Compound; Symmetry; Theory; Volume [Å³/atom]
Li2SrOs2O7; I4/mmm; r²SCAN; 11